Simulation summary

[HSE06 hybrid DFT] LiUN2(001) [I4_1/amd], film 16.5 angstroms in thickness: VBM depth below vacuum = 3.08 eV
[HISS] Hf2ZrS4Se2, 2D sheet: VBM depth below vacuum = 7.13 eV